First-principles data

TiSnO₄ (Cmmm) / HSE06 / computed bandgap 3.40 eV
VSn4S10 (C2/m) / LDA (remark: doubtful: the cell's symmetry or starting geometry may have kept it from a lower structure) / computed bandgap 0.00 eV
LuYO3 (P3m1), (11-20) surface, 5.4 Å film / PBEsol / computed bandgap 2.30 eV
InAlPSb (R3m) / HSE06@PBE / computed bandgap 0.73 eV
tetragonal HfO₂ / r2SCAN+rVV10 / computed bandgap 5.18 eV; vs expt.: HfO2 (phase not stated): band gap 5.5 eV (approximate)
FeCoB (Ima2), (010) facet, 7.5 Å thick film / PBEsol / computed bandgap 0.00 eV
LaB₂O₄Cl (P1̄) / HSE06@PBE / computed bandgap 7.25 eV
Sc₄O₃Se₂S (C2), (100) facet, 4.4 Å thick film / LDA / computed bandgap 1.58 eV
CuAu-ordered Ga2AsP (P-4m2) / PBE+D3(BJ) / computed bandgap 1.00 eV; vs expt.: GaP0.5As0.5 (alloy, F-43m): band gap 2.05 eV
Mg₃Cd (Pm3̄m) / LDA / computed bandgap 0.00 eV
YAlN2 (R-3m), (11-20) surface, 6.4 Å film / HSE06 / computed bandgap 2.28 eV
LuInAl₂O₆ (R3) / PBE+D3(BJ) / computed bandgap 3.06 eV